DFT results

We ran WC on a (100)-oriented surface of tetragonal diiron arsenide (space group P4/nmm) (film thickness 5.4 Å) and found that its mean density of states in a window of roughly ±0.2 eV centred on E$_F$ is 1.013 states/eV per atom, its DOS spin polarization near E$_F$ is -43.04 % and its highest spin moment of any atom is 2.374 μB.